First-principles data

## orthorhombic Er2BaS4 (space group Pnma)
r²SCAN results
remark: 4f levels left out
∂Eg/∂p: -38.7 meV/GPa
calculated band-gap deformation potential dE_g/d ln V: 2.59 eV
calculated direct-gap volume deformation potential aV: 2.59 eV
B: 67.0 GPa

## monoclinic Al2Mg4La3 (space group C2/m)
r²SCAN results
bare Drude plasma energy: 2.66 eV
lowest bare plasma energy over all polarisations: 2.19 eV
ħω of the lowest plasmon: 11.28 eV
Q_LSP (−ε′/ε″) at 633 nm: 0.24
opaque-surface solar absorptance α_sol: 39 %
luminous transmittance T_lum for a 10 nm thin film: 23 %

## rhombohedral SnAlPd4Mn2 (space group R-3m)
r²SCAN results
remark: metallic, and in good metals electrons carry most of the heat
bulk/shear modulus ratio: 3.24
compressional wave velocity: 4.73 km s⁻¹
speed of sound (transverse waves): 2.21 km s⁻¹
mean sound velocity vm: 2.49 km s⁻¹
θ_Debye: 298 K
minimum lattice thermal conductivity κ_min: 0.82 W/m-K

## CaH4P2O8 (space group P-1)
r²SCAN results
second-order elastic constant C45: 6.8 GPa
second-order elastic constant C46: 6.2 GPa
second-order elastic constant C56: -5.2 GPa